Crystal & Symmetry & Case & Theory & Remark & Energy of substitution [eV] \\
\hline
Lu₄NiGa₁₂ & Im3̄m & point defect Hf_Lu, site fraction 1/8 & r²SCAN+rVV10 & doubtful: it includes the strain energy of another functional's geometry & 0.96 \\
LaZnSn & P6₃/mmc & point defect Ba_La (site 1 of 2), site fraction 1/12 & HSE06 & - & 0.65 \\
NbWSe3Te & P3m1 & As substituting for Te (site 2 of 2), 1 in 6 & OFR2 & doubtful: it includes the strain energy of another functional's geometry & 0.70 \\
9R-BaRuO₃ & R3̄m & point defect Y_Ba (site 2 of 2), site fraction 1/6 & HSE06 & doubtful: the cell isn't fully relaxed & -1.44 \\
ScZr₃O & R3̄m & point defect W_Zr, site fraction 1/21 & PBEsol & - & 1.97 \\
BaInP & Pnma & Se substituting for P, 1 in 8 & LDA & doubtful: it includes the strain energy of another functional's geometry & -0.82 \\
In₂Al₂PAs₃ & Amm2 & point defect Se_As (site 1 of 2), site fraction 1/12 & PBEsol & - & 0.26 \\
Nb2Pt3 & C2/m & Au substituting for Pt (next to 8 Nb and 4 Pt), 1 in 21 & LDA & doubtful: it includes the strain energy of another functional's geometry & 0.96 \\
LaGaAl & P6₃/mmc & point defect In_Al, site fraction 1/8 & HSE06 & - & 0.08 \\
fergusonite GdTaO₄ & C2/c & point defect Cd_Gd, site fraction 1/4 & PBEsol & - & 8.74 \\
Cd₄Zn₂S₃Te₃ & P3m1 & point defect In_Cd (site 2 of 4), site fraction 1/12 & PET-OMat-S (machine-learned potential) & - & 0.66 \\
Ga₂Te₅ & I4/m & point defect Al_Ga, site fraction 1/16 & HSE06 & - & -0.36 \\
Cr3Si-type Nb₃Si & - & point defect Pd_Nb, site fraction 1/24 & r2SCAN & - & -0.61 \\
Cd₃Zn₅S₄Te₄ & P3m1 & point defect Bi_Te (site 4 of 4), site fraction 1/12 & r2SCAN & - & 1.84 \\
CdHg6SeTe6 & Imm2 & Tl substituting for Hg (site 1 of 3), 1 in 12 & SevenNet-l3i5 (machine-learned potential) & - & 0.05 \\
Zr2Si & I4/mcm & W substituting for Zr, 1 in 16 & HSE06 & doubtful: it includes the strain energy of another functional's geometry & 1.20 \\
Zr₆TiC₇ & C2/m & point defect Hf_Zr (site 1 of 3), site fraction 1/18 & PET-OMAD-S (machine-learned potential) & - & -0.15 \\
Au₉AgIn₂ & P4/mmm & point defect Co_Au (site 2 of 4), site fraction 1/18 & PET-OMat-S (machine-learned potential) & - & 0.70 \\
Zr₆VSb₂ & P31m & point defect In_Sb, site fraction 1/6 & r2SCAN & - & 1.38 \\
Rh₇Sn & Fm3̄m & point defect In_Sn, site fraction 1/4 & r2SCAN & doubtful & 0.22 \\
NbS₂ & - & point defect Se_S in a sheet, site fraction 1/24 & HSE06 & doubtful: it includes the strain energy of another functional's geometry & -1.11 \\
PdNi₂S₄ & I4₁/amd & point defect Zn_Ni, site fraction 1/8 & optB88-vdW & doubtful: it includes the strain energy of another functional's geometry & 0.47 \\
wolframite-type MgMoO4 & P2/c & Na substituting for Mo, 1 in 4 & r2SCAN & - & 11.87 \\
Cu₂B₂SSe₃ & C2 & point defect P_S, site fraction 1/4 & r²SCAN+D4 & - & 0.98 \\
Bi₃Se₄ & R3̄m & point defect Ge_Bi (site 2 of 2), site fraction 1/12 & rVV10 & doubtful & -0.14 \\
CuZn₁₅ & P6̄m2 & point defect Sn_Zn (site 1 of 5), site fraction 1/45 & BEEF-vdW & doubtful: it includes the strain energy of another functional's geometry & 0.90 \\
Pb7F12Br2 & P-6 & Bi substituting for Pb (4-fold site), 1 in 14 & optB88-vdW & doubtful: it includes the strain energy of another functional's geometry & 2.22 \\
Rb₂ZrCl₂I₄ & C2/m & point defect Nb_Zr, site fraction 1/4 & HSE06 & - & 2.64 \\
Cs2SbOF5 & I4mm & K substituting for Cs, 1 in 8 & HSE06 & - & 0.20 \\
Hf₃Ru₄Al & R3̄m & point defect W_Hf (14-fold site), site fraction 1/12 & PBEsol & - & 1.21 \\
wurtzite ZnO & P63mc & Te substituting for Zn, 1 in 18 & HSE06 & doubtful & 4.83 \\
CaSnO3 & R-3 & Y substituting for Ca, 1 in 8 & HSE06 & doubtful: it includes the strain energy of another functional's geometry & 0.33 \\